Simulation summary

Q: What does HSE06-D3(BJ)//r2SCAN+rVV10 give for the ligand transfer F* + SOCl2 → Cl* + SOFCl, which hands Cl to the added Al atom (originally bonded to 5 F) on α-AlF3(01-12) with a single AlF3 ad-unit (1.92 nm^2 surface supercell) (remark: r2SCAN+rVV10 missed its lab check on barriers; a lower path may exist; the barrier may be largely the molecule's release from another site)?
A: The activation barrier (from the adsorbed state) is 2.77 eV, the transition-state energy (relative to the separated reactants) is 1.31 eV and the reverse barrier (from the adsorbed products) is 2.24 eV.

Q: What does r2SCAN+rVV10 + harmonic transition-state theory on rescaled rev-vdW-DF2 geometries and vibrations give for inward diffusion of H at the Mo(100) surface (1.3 H atoms/nm², from its most stable site up to 2.15 Å deep to that 2.15 to 4.3 Å deep, no tunneling) (remark: the same calculation in rev-vdW-DF2 missed its lab check)?
A: The log10 of the rate constant in s⁻¹ (200 °C) is 9.1, the log10 of the rate constant in s⁻¹ (300 °C) is 9.8 and the log10 of the rate constant in s⁻¹ (400 °C) is 10.3.

Task: estimate the RPBE//r2SCAN+rVV10 result for the reaction Cd(acac)2* → Cd vacancy + Cd(acac)2(g) at a top Cd atom (originally bonded to 7 F) on (111) facet of CdF2 (1.50 nm^2 surface supercell) (remark: not checked against measurements).
Answer: desorption energy of the etch product -0.12 eV

Q: What does r²SCAN give for a B_Si-Co_i pair in diamond cubic silicon (charge 0, C3v symmetry, atom: the defect's B, with 4 Si and 1 Co as neighbours)?
A: The single-atom (Einstein) wavenumber (stiffest axis, with all other atoms held) is 615 cm-1, the single-atom (Einstein) wavenumber (middle axis, with all other atoms held) is 465 cm-1 and the single-atom (Einstein) wavenumber (softest axis, with all other atoms held) is 465 cm-1.

Q: What does r2SCAN on HSE06 geometries give for a Mn_Ga-Sc_Ga pair in alpha-gallium nitride (charge 0, spin 2, about Cs symmetry, nucleus: Ga with 4 N at 1.94 to 1.95 Å, 3.28 Å from the atom with the most spin, mean of 2 alike) (remark: the isotropic part lacks core polarization; in a test radical the isotropic part was over 25% off the all-electron value)?
A: The isotropic ⁶⁹Ga hyperfine coupling a is 14.5 MHz and the axial ⁶⁹Ga hyperfine coupling b (A∥ = a + 2b) is 0.73 MHz.

Task: estimate the r²SCAN result for an O atom (bonded to 2 In and 1 Ga; 3.17 Å from the defect) at an O vacancy holding one H (charge -1; as H on metal; the missing O was bonded to 2 In, 1 Ga and 1 Zn; nearest metals In at 1.8 Å, In at 2.2 Å, Ga at 2.4 Å, Zn at 2.8 Å and Zn at 3.4 Å) in amorphous In-Ga-Zn oxide (In:Ga:Zn = 2:1:3) (remark: such values missed their lab check; a learned potential made the glass; it may ionize in a larger cell; metals trap two of the electrons, and in HSE06 such forms are almost never as stable as charge +1; includes a lasting rearrangement of the glass).
Answer: quadrupole coupling C_Q of ¹⁷O 5.11 MHz and field-gradient asymmetry η 0.08

Task: estimate the r²SCAN result for Li at an Ru site in a-Ru80P20 (site-averaged) (remark: a learned potential made the glass).
Answer: Bader charge of Li 0.84 e, Bader volume of Li 2.9 Å³, magnetic moment of Li 0 μB and distance from Li to its nearest atom 2.42 Å

Task: estimate the HSE06 at r2SCAN's lattice result for a Si_La-V_O pair in hexagonal lanthanum oxide in P-3m1 (charge +2, at a 6-fold site of O, C1 but nearly Cs symmetry, local vibrational mode: the 3rd highest of 4, mostly of atoms other than the defect's Si) (remark: its lab check passed, but had no case like this).
Answer: harmonic wavenumber 807 cm-1

Q: What does PBEsol ΔSCF on r2SCAN+rVV10 geometries give for an F atom (bonded to Hf of the surface) of reacted SF4 (split into F3S (on O) and F (on Hf)) on hydroxyl-covered monoclinic HfO2(-111) with OH densities of 2.3 nm⁻² (terminal) and 2.3 nm⁻² (bridging) (at a coverage of 0.76/nm²) (remark: its lab check passed, but had no case like this; other products may be lower)?
A: The core-level F 1s binding energy (from the vacuum level of the adsorbate-free surface, calibrated to one measured line) is 688.87 eV.

Task: estimate the BEEF-vdW on rescaled rev-vdW-DF2 geometries result for subsurface O migration toward the (111) surface of Pd (O adlayer at 5.0 at./nm² (3 at./cell), only the most weakly held atom starting below the surface, from its energetically preferred site within a depth of 2.15 Å to its preferred surface site) (remark: not checked against measurements).
Answer: overall barrier (without zero-point energy) 0.11 eV

Q: What does RPBE give for a Si dangling bond (backed by three O) near the interface of SiO2 on Si(001) (model 2) (2.6 Å into the amorphous SiO2 from interface 1, total charge 0, reaction: Si-H + H2S → Si-SH + H2) (remark: one path at one site in one model; not checked against measurements)?
A: The energy of the initial state relative to the neutral passivated site alone and H2S in the gas is 0.72 eV, the energy of the transition state relative to the neutral passivated site alone and H2S in the gas is 3.34 eV and the energy of the final state relative to the neutral passivated site alone and H2S in the gas is 1.19 eV.

Q: What does HSE give for the Se_O defect in β-gallium oxide (O site with 3 Ga ligands, mean bond length 1.91 Å, net spin moment 0 μB when the charge is +2 and 1 μB when it is +1) (remark: one charge is never the lowest (negative U))?
A: The transition level above valence band (+2/+1) is 1.95 eV and the transition level below conduction band (+2/+1) is 2.25 eV.

Task: estimate the HSE result for a Mo_In-Si_In pair in bixbyite indium oxide (charge +2, spin 1, on the In site with 6 O at a mean 2.19 Å and the In site with 6 O at a mean 2.19 Å, about C1 symmetry, nucleus: O with 1 Mo at 1.92 Å and 2 In at 2.14 to 2.17 Å, 1.92 Å from the atom with the most spin).
Answer: isotropic ¹⁷O hyperfine coupling a 0.04 MHz, axial ¹⁷O hyperfine coupling b (A∥ = a + 2b) -5.01 MHz, quadrupole coupling eQVzz/h of ¹⁷O 4.85 MHz, field-gradient asymmetry η 0.48, net spin on the atom (in its Voronoi cell) 0.064 electrons and net p spin on the atom (in its PAW sphere) 0.021 electrons

Task: estimate the r2SCAN+rVV10 result for the band of the Si-N stretch of NH bonded to Hf and Si (one mode per cell) at the reacting site after the step N-H* + Hf(NEtMe)4 → N-Hf(NEtMe)3* + HNEtMe on β-phase Si3N4 (0001) surface with areal densities of 6.0 NH2/nm² and 6.0 NH/nm² (supercell cross-section 1.5 nm²) (remark: the product may have lower forms).
Answer: mean length of the stretching bonds 1.704 Å, Cartesian force constant between the bond's two atoms (along the bond) 20.8 eV/Å² and share of the named motion in the band 34 %

Task: estimate the HISS result for hydrogen interstitial defect in amorphous In-Ga-Sn oxide of metal composition In:Ga:Sn = 1:1:1 (site-averaged) (remark: a learned potential made the glass; not checked against measurements).
Answer: lowest single-hop barrier (charge +1, the proton moves to another O) 0.92 eV

Task: estimate the B3LYP-D4/C-PCM result for ethylenediamine-mediated hydrolysis of the organosilicate low-k model compound Si(OH)F2–CH3 at its Si–C bond in aqueous medium (associative attack at 1 molar etchant, with 3 more water molecules included explicitly) (remark: this method missed its lab check).
Answer: Gibbs energy rise at 25 °C (between the two points that set ωB97M-V's barrier) 155.7 kJ/mol

Task: estimate the DD-PBE0 on HSE06 geometries result for Sc on Al's site next to Si on Al's site in wurtzite AlN in P63mc (charge 0, spin 1/2, about C1 symmetry, nucleus: Sc with 4 N at 2.05 to 2.13 Å, part of the defect and with the most spin) (remark: not checked against measurements).
Answer: quadrupole coupling eQVzz/h of ⁴⁵Sc -21.0 MHz

Q: What does DD-PBE0 + transition-state theory with r2SCAN prefactors give for interstitial hydrogen in amorphous indium tin oxide (In:Sn = 9:1) (remark: a learned potential made the glass; the activation energy is too high, to judge by measurements on In-Ga-Zn oxides)?
A: The standard deviation over samples of the activation energy of the defect's diffusivity (charge +1, 100 to 400 °C) is 0.17 eV.

Task: estimate the HSE06+D3(BJ) result for an O(Hf)2 dangling-bond defect near the a-HfO2/ML-WSe2 interface (1.2 Å into the amorphous HfO2 from interface 2, total charge 0, reaction: O-H + H′2 → O-H′ + HH′) (remark: one path at one site in one model; an end point may not be fully relaxed; the path dips below its start; not checked against measurements).
Answer: reaction energy (final less initial state) 0.00 eV

Task: estimate the r2SCAN+rVV10 result for the etch step (*O)SiF3 + ClF3(g) → *OClF2 + SiF4(g) (ClF3 breaking the last Si-O back bond; once the site has reacted with 2 HF) on α-cristobalite SiO2(101) surface with a coverage of 4.9 F/nm² (supercell cross-section 1.63 nm²) (remark: this method missed its lab check on barriers; a higher saddle may lie on the way; a lower path may exist; other bonds change too; the saddle may be that of another motion).
Answer: activation barrier (from the adsorbed state) 0.97 eV, transition-state energy (relative to the separated reactants) 0.46 eV, reverse barrier (from the adsorbed products) 0.93 eV and overall barrier (largest rise from any state to a later one, desorption included) 0.97 eV

Task: estimate the r2SCAN ΔSCF on r2SCAN+rVV10 geometries result for a C atom (bonded to H and 2 C; one of 3 alike) of intact adsorbed pyridine on bare In0.5Ga0.5As(110) (coverage 0.69 per nm²) (remark: not checked against measurements; the alloy is an ordered stand-in; less sure, as electrons probably drifted into a level that the hole pulls down).
Answer: core-level C 1s binding-energy shift (relative to C bonded to H and 2 C in gaseous pyridine, a mean over 3 such atoms) -0.50 eV and final-state (screening) part of the C 1s shift (relative to C bonded to H and 2 C in gaseous pyridine, a mean over 3 such atoms) -1.85 eV

Task: estimate the r2SCAN with HSE06 band edges result for the N_O defect in hafnium silicate (HfSiO4) in I41/amd (remark: such peaks were too low in GaN; this method missed its lab check on levels).
Answer: emission peak if radiative (electron capture at charge 0) 3.50 eV

Q: What does r2SCAN with a full core hole give for an O atom (neighbours Ga at 1.84 Å (which has 4 O), Zn at 1.92 Å (4 O), Zn at 1.92 Å (4 O)) in amorphous gallium zinc oxide with an atomic Ga:Zn ratio of 1:2 (undefected host, quenched structure no. 6, broadening width 1 eV, energies corrected to reproduce the experimental peak in ZnO) (remark: such values missed their lab check; a learned potential made the glass)?
A: The onset of the O K-edge absorption (where the cross-section reaches 0.25 Mb) is 532.09 eV, the centroid of the O K-edge absorption (over 528 to 548 eV) is 538.63 eV, the peak energy of the O K-edge absorption (1st of 2 peaks) is 534.5 eV and the peak energy of the O K-edge absorption (2nd of 2 peaks) is 538.6 eV.

Q: What does r2SCAN ΔSCF on HSE06 geometries give for a Ga atom (bonded to 3 N at 1.88 Å; 2.0 Å from the defect's centre; 6.0 Å into the GaN from the interface at the N face (000-1) of GaN) at interstitial H (charge +1; 5.0 Å into the GaN from the interface at the Ga face (0001) of GaN) in a stack of Al0.25Ga0.75N grown pseudomorphically on GaN(0001) (remark: atoms' shifts narrowly missed their lab check; one small model of the interface; the alloy is an ordered stand-in)?
A: The core-level Ga 2p binding-energy shift (relative to the same atom without the defect) is 1.09 eV.

Task: estimate the HISS result for a vacant O site near the interface of (001)-oriented monoclinic ZrO2 on amorphous SiO2 (mixed Si/Zr coordination (1 Si, 1 Zr), 0.6 Å inside a-SiO2 from interface 2) (remark: one site in one model; the same calculation in HSE06 missed its lab check).
Answer: effective correlation energy U (charge 0) 1.78 eV and effective correlation energy U (charge -1) 0.69 eV

Q: What does PBEsol on rescaled r2SCAN geometries give for a free-standing 1.19 nm thick (111) film of Ag in Fm-3m (5 atomic layers, with 6.9 F atoms/nm² adsorbed in an ordered layer on the top face) (remark: not checked against measurements)?
A: The adsorption energy per F atom (against ½ F2, negative if bound, without zero-point energy) is -2.37 eV.

Q: What does ωB97X-D3(BJ) give for the gas-phase addition W((CH3)3CN)2(N(CH3)2)2 + CH3OH → W((CH3)3CNH)((CH3)3CN)(N(CH3)2)2(CH3O)?
A: The activation entropy at 298 K and 1 bar (from separated reactants, singlet path) is -201.6 J/(mol K) and the zero-point contribution to the activation enthalpy (from separated reactants, singlet path) is -1.0 kJ/mol.

Q: What does LAK on r2SCAN geometries give for an In atom (bonded to 6 O; 3.60 Å from the defect) at an O vacancy (charge 0; the missing O was bonded to 1 In and 2 Ga; nearest metals Ga at 1.1 Å, Ga at 1.7 Å, In at 2.6 Å, In at 3.0 Å and Zn at 3.3 Å) in non-crystalline In–Ga–Zn oxide with [In]:[Ga]:[Zn] = 2:1:1 (remark: such values missed their lab check, which had only other elements; a learned potential made the glass)?
A: The quadrupole coupling C_Q of ¹¹⁵In is -166 MHz.

Q: What does RPBE at r2SCAN's lattice give for a N_O-H_i pair in hexagonal germanium dioxide (charge +1, C1 symmetry, local vibrational mode: the highest of 3, mainly a stretch of N-H)?
A: The harmonic wavenumber is 3228 cm-1.

Q: What does TASK give for 2 H added to a regular Si-Si bond near the interface of SiO2 on Si-strained Si0.75Ge0.25(001) (Si0.75Ge0.25 side of interface 1, d = 1.6 Å) (remark: one site in one model; one charge is only metastable; the defect moves or rebonds away from this site; includes a wider rearrangement of the stack; its depth differs with its charge; the same calculation in HSE06 missed its lab check)?
A: The transition level above valence band of Si0.75Ge0.25 (+1/0) is -0.89 eV.

Q: What does PBEsol on HSE06 geometries give for an Al_Hf-W_Hf pair in HZO (HfZrO4) in Pc (polar orthorhombic phase, Hf and Zr in alternate (001) planes, charge -1, spin 1, about C1 symmetry, nucleus: Zr with 7 O at 2.09 to 2.29 Å, 3.38 Å from the atom with the most spin) (remark: hardly checked against measurements for such a metal; the isotropic part is numerically unsure by about 3 MHz; the isotropic part lacks core polarization)?
A: The isotropic ⁹¹Zr hyperfine coupling a is -6.27 MHz.

Task: estimate the r2SCAN+rVV10 result for the reaction Al-O + HF → Al-F + H-O of one molecule with one Al-O bond in amorphous MgAl2O4 (at one 1.76 Å bond picked for a low transition state, with the attacked Al bonded to 4 O, and the leaving O to 2 Al and 1 Mg at angles of 109° and 151° to the bond) (remark: this method missed its lab check on reaction energies; a learned potential made the glass; other bonds change too; the search is unsure in glasses with a metal; the attacked bond doesn't fully break).
Answer: reaction energy (from the free gas and the empty glass, negative if favourable) -0.81 eV